Computed values

Compound  Symmetry  Case  Method  Remark  D(E) averaged from about 0.4 eV below to about 0.4 eV above EF [states/eV per atom]
Mg8LaSb6  R-3, rhombohedral  antimony-site lead, on 1 of 12 sublattice sites  DFT (r2SCAN)  doubtful  0.182